Computed values

Task: estimate the DD-r²SCAN result for a Zn-on-Si substitution in α-quartz silicon dioxide (spin state with total moment 2 μB for defect charge +2 and 1 μB for defect charge +1) (remark: it has rearranged away from the named sites; the same atoms are lower as another defect; the spin is unsure).
Answer: double donor level (2+/1+) above Ev 1.94 eV and double donor level (2+/1+) below Ec 8.64 eV

Task: estimate the transition-state theory on ωB97M-V//r²SCAN+rVV10 result for the reaction C3H9OSi* + H* → C3H10OSi at a full inhibitor layer of (dimethylamino)trimethylsilane (bound by SiMe3(NMe2) + H* → SiC3H9* + C2H7N; 3.4 per nm²) on amorphous InGaZnO4 with 6.9 OH per nm² (1.16 nm² cell) (remark: r2SCAN+rVV10 missed its lab check on layers' densities and losses; one patch of a glass that a learned potential made; the slab has a lower form).
Answer: Ea,des of the gaseous product at 250 °C (Arrhenius) 1.48 eV and log10 of the rate coefficient for desorption of the gaseous product in s⁻¹ at 250 °C 3.7

Q: What does DFT-PBEsol give for a 3-atom Ta cluster on CH3-terminated Si(111), with one CH3 per top-layer Si atom (minimum-energy configuration found, non-reacted with the surface) (remark: the same calculation in r2SCAN+rVV10 missed its lab check; may include a change of the surface itself; rests on an intact structure that is metastable against reacting with the surface)?
A: The cluster binding energy per atom vs. separated adatoms on the surface (positive = bound) is 4.36 eV, the dissociation energy for loss of one atom as an isolated adatom is 6.92 eV, the ΔE per atom relative to bulk metal is 4.26 eV and the Eb = (E_slab + n E_atom − E_cluster/slab)/n is 4.67 eV.

Q: What does r²SCAN+rVV10 give for polar orthorhombic (Pca21) Hf0.5Zr0.5O2 with Sc on 6.25% of the cation sites and compensating vacancies on 1.56% of the O sites ((001) film at 0% biaxial strain, one quasi-random Hf15Zr15Sc2O63 cell, uniform polarization reversal with oxygen crossing the cation planes, through Pbcm) (remark: not checked against measurements)?
A: The polarization reversal barrier is 151.7 meV per formula unit, the relative energy of the reversed state (initial state = 0, dopants not redistributed) is 2.5 meV per formula unit and the ferroelectric polarization Ps along c, half of the total reversal 2P_s is 66.9 μC/cm2.

Task: estimate the rev-vdW-DF2//r²SCAN+rVV10 result for a neutral Si atom on Ge's site in H-passivated Ge(110) (1.36 nm² surface cell) (remark: r2SCAN+rVV10 missed its lab check).
Answer: ΔE_seg(L6→L1, the top layer), negative for favourable segregation -0.16 eV, segregation energy from the sixth atomic layer to the second atomic layer, negative if favourable -0.01 eV, subsurface segregation energy from layer 6 to layer 3, negative if favored -0.01 eV and segregation energy from the sixth to the fourth atomic layer, negative if favourable 0.00 eV

Q: What does rev-vdW-DF2 give for N_Se point defect in unsupported puckered 2D GeSe (remark: a carrier spreads over the cell; not checked against measurements)?
A: The E^f[D^0] with N2 gas and solid Se as reservoirs is 1.64 eV.

Task: estimate the DFT-r2SCAN result for copper on an aluminum site at an antiphase domain boundary lying on (112) in nickel monoaluminide (NiAl) (Pm-3m, cubic) (R = 1/2[11-1]).
Answer: Bader charge of Cu at the site nearest the fault plane -0.52 e, d_min(Cu–X) at the site nearest the fault plane, X = any neighboring atom 2.46 Å, net atomic charge of Cu from Bader analysis, far from the fault -0.11 e, dNN(Cu) far from the fault 2.508 Å and relaxation volume Ω_rel in the bulk-like region distant from the fault -1.8 Å3

Q: What does transition-state theory on CCSD(T)//PBE0-D3(BJ) give for the gas-phase reaction Li(NEtMe) → LiH + MeN=CHMe (remark: not checked against measurements; the saddle lies below the separated products)?
A: The log10 of the high-pressure-limit rate constant in s⁻¹ at 200 °C is 2.4, the log10 of the high-pressure-limit rate constant in s⁻¹ at 300 °C is 5.0 and the log10 of the high-pressure-limit rate constant in s⁻¹ at 400 °C is 6.8.

Q: What does PBE0-D3(BJ) give for the gas-phase reaction GeH3(SiH3) → GeH3 + SiH3?
A: The bond dissociation enthalpy at 298 K is 298.4 kJ/mol and the entropy of reaction at 298 K and 1 bar is 155 J/(mol K).

Q: What does DD-PBE0 give for oxygen vacancy (V_O) in amorphous indium gallium oxide with In:Ga = 1:2 (180-atom cell, configuration 4, Fermi energy at the conduction band edge, ½O2 reference) (remark: a learned potential made the glass; not checked against measurements; corrected for the glass's own relaxation)?
A: The combined formation (lowest) and long-range migration energy, E_f + Eb, in the +2 charge state is 4.73 eV.

Task: estimate the scalar-relativistic PBE0 result for a free pair of neutral lanthanum and mercury atoms (pair energy minus the sum of the isolated-atom energies, lowest state found) (remark: not checked against measurements).
Answer: pair interaction energy at an interatomic distance of 0.4 Å 9387.7 eV, pair interaction energy at an interatomic distance of 0.45 Å 6582.2 eV, pair interaction energy at an interatomic distance of 0.5 Å 4769.8 eV, pair interaction energy at an interatomic distance of 0.6 Å 2637.0 eV, pair interaction energy at an interatomic distance of 0.7 Å 1521.2 eV and pair interaction energy at an interatomic distance of 0.8 Å 922.8 eV

Task: estimate the ωB97X-D3(BJ) result for the gas-phase reaction Hf(CH3O)(MeCp)2(CH3) + Si(NH2)4 → Hf(CH3O)(MeCp)2(NH2) + Si(CH3)(NH2)3 (second reactant: a molecular model of an amino group; surface modeled: silicon nitride).
Answer: ΔS_rxn at 298 K and 1 bar 19.5 J/(mol K) and ΔZPE_rxn -2.1 kJ/mol

Task: estimate the RPBE//rev-vdW-DF2 result for the surface step CHCHCHC* + O* → CCHCHC* + OH* on the (211) face of rhodium.
Answer: activation energy relative to the separately adsorbed reactants 1.33 eV

Q: What does DFT (LDA) give for Pb-substituted Ruddlesden-Popper Sr3Ti2O7 (1 Pb on Sr sites per 2 f.u.) (stress-free, space group P1, the ideal Ruddlesden-Popper cell's axes a ≤ b) (remark: not checked against measurements; the cell is polar, so this may be a frozen ferroelectric's response; includes local shifts around the defects)?
A: The ionic dipole moment per unit volume from formal charges is 6.3 μC/cm2.

Q: What does HSE06 on r²SCAN+rVV10 geometries give for polar orthorhombic Hf0.5Zr0.5O2 (space group 29) with a cation-site Ti fraction of 6.25% (εxx = εyy = +3% referred to the polar phase's (001) plane, this phase's own lowest-energy orientation, one SQS realization, Hf15Zr15Ti2O64) (remark: not checked against measurements)?
A: The E_HOMO − E_HOMO(polar Pca2_1 film), anion-aligned is -0.01 eV and the anion-aligned conduction band edge, with the polar Pca21 film's conduction band edge as zero is 0.04 eV.

Q: What does r²SCAN+rVV10//rev-vdW-DF2 give for the reaction CF2C(O)CHC(CF)O* → CC(O)CHC(CF2)O* + F* on Cu(111) (remark: the same calculation in rev-vdW-DF2 missed its lab check)?
A: The forward activation barrier from the adsorbed reactant is 0.60 eV.

Q: What does HSE06 on r²SCAN geometries give for an O atom (bonded to 2 In and 2 Ga; to 2 In, 2 Ga and 1 Zn without the defect; 3.65 Å from the defect) at interstitial H (charge +1; as a hydroxyl; nearest metals Zn at 2.4 Å, Zn at 2.5 Å, Ga at 2.6 Å, In at 2.7 Å and In at 2.8 Å) in amorphous 4:2:3 indium-gallium-zinc oxide (remark: such values missed their lab check; a learned potential made the glass)?
A: The ¹⁷O QCC (C_Q) is -2.51 MHz.

Task: estimate the r²SCAN+rVV10//rev-vdW-DF2 result for the (10-12) surface of VSi2 (P6222) (outer planes as cut: VSi/V/VSi/Si at depths of 0.0/0.4/0.8/1.2 Å) (remark: not checked against measurements).
Answer: surface formation energy (at mid-range chemical potentials) 3.20 J m⁻²

Q: What does DFT-r2SCAN give for Ru migration by the interstitial mechanism in 4H-SiC (P63mc) (path: the lowest for long-range travel within one plane, charge 0) (remark: a rival form or path lies close; it may have changed its form; not checked against measurements)?
A: The diffusion barrier at -2% equibiaxial strain in the (001) plane is 1.666 eV.

Task: estimate the optB88-vdW//rev-vdW-DF2 result for dissociation of adsorbed SiF2CH3 into SiFCH3* and F* on Si-terminated NbSi2(10-12) (remark: not checked against measurements).
Answer: ΔE of reaction with adsorbates at infinite separation 0.27 eV

Task: estimate the rev-vdW-DF2 result for CHNH2* → NH2* + CH* on Co(0001) (remark: this method missed its lab check).
Answer: forward activation barrier from the adsorbed reactant 0.77 eV

Q: What does ωB97M-V//ωB97X-D3(BJ) give for the gas-phase dissociative ionization e⁻ + TaCl4(OiPr) → TaCl3(OiPr)⁺ + Cl + 2 e⁻ (remark: not checked against measurements)?
A: The Eth (thermochemical, 0 K) is 10.18 eV.

Task: estimate the PBEsol on r²SCAN geometries result for an extra Pt atom in amorphous Ta50Si20N30 (relaxed from the largest voids, mean over sites) (remark: not checked against measurements; a learned potential made the glass; the glass settled further at some sites).
Answer: solution energy referenced to bulk Pt -0.45 eV

Task: estimate the CCSD(T)//ωB97X-D3(BJ) result for the ligand-exchange pathway from MoOCl3 + AlH(CH3)2 to MoH(O)Cl2 + Al(CH3)2Cl in the gas phase (remark: not checked against measurements).
Answer: enthalpy change from reactants to products at 298 K -88.8 kJ/mol